r²SCAN run on Ge2Nb2O7 (C2/m) (remark: doubtful) finished: mean electron effective mass = 1.38 electron masses
r²SCAN run on tetragonal SnCd4Se5 (tin cadmium selenide) (I-4) (remark: without LO-TO splitting) finished: highest zone-center phonon frequency = 180 cm⁻¹
HSE06 run on CdZn4Se2Te3 (R3m) finished: calculated band gap = 1.51 eV
PBEsol run on Sr4Ti3O10 (I4/mmm), -0.5% biaxial strain in the (001) plane finished: static dielectric constant = 182.6 [experiment: unstrained Sr4Ti3O10 (I4/mmm): static permittivity = 76.1 (ceramic, at 2.2 GHz)]
PBEsol run on tetragonal W-Hg compound W8Hg (I4/mmm), [001] axis strained by +3.6%, remaining dimensions unchanged finished: density of states within about 0.2 eV of the Fermi level = 0.777 states/eV per atom, energy relative to the unstrained cell = 27.61 meV/atom, uniaxial stress, positive in tension = 14.71 GPa
HSE06 run on rhombohedral Ti-Nb compound TiNb4 (R-3m) finished: volume = 17.7 Å³ per atom
r²SCAN run on hexagonal Ni2B (nickel boride) (P63/mmc), at the lattice parameters of Pt2B finished: lowest optical phonon at the zone centre (negative if imaginary) = -62.10 cm⁻¹
PBEsol run on tetragonal YGa3Al2N6 (yttrium gallium aluminum nitride) (P-4m2) finished: volume = 12.0 Å³ per atom